Computed values

BaMg3Ag2 (P6/mmm) by r2SCAN => unscreened plasma frequency 3.97 eV, v_F,rms 5.42 ×10⁵ m/s, ρ_0λ product 18.8 ×10⁻¹⁶ Ω m², smallest principal plasma frequency 3.06 eV, largest intraband plasma frequency 5.34 eV, electrical resistivity times electron mean free path (ρ·λ) for transport along the best axis 11.7 ×10⁻¹⁶ Ω m²
Mg4PdPt2 (R-3m) by r2SCAN => unscreened plasma frequency 5.49 eV, v_F,rms 8.31 ×10⁵ m/s, ρ_0λ product 14.2 ×10⁻¹⁶ Ω m², smallest principal plasma frequency 5.06 eV, largest intraband plasma frequency 5.69 eV, electrical resistivity times electron mean free path (ρ·λ) for transport along the best axis 13.3 ×10⁻¹⁶ Ω m²